HSE06 predicts that rhodium incorporated on the nickel sublattice (Rh_Ni) in nickel aluminum oxide (NiAl2O4) (#141) (1 in 4) (remark: doubtful: the run may have ended in a false, metastable or unconverged electronic or spin state) has a net spin moment of the cell of 7 μB and a largest spin moment on one atom of 1.776 μB.
vdW-DF3-opt2 predicts that HfTaSe (#129) (remark: doubtful: it includes the strain energy of another functional's geometry) has a formation energy of -0.8 eV per atom.
HSE06 gives neutral interstitial carbon (C_i) in Fe3GaSi2 (#191) (36-atom cell) (remark: doubtful) a net spin moment of the cell of 37.89 μB.
LDA gives a neutral missing tantalum atom (v_Ta) in tantalum dioxyfluoride (TaO2F) (#74) (32-atom cell, from the pure elements) (remark: doubtful: it includes the strain energy of another functional's geometry) a formation energy of 16.5 eV.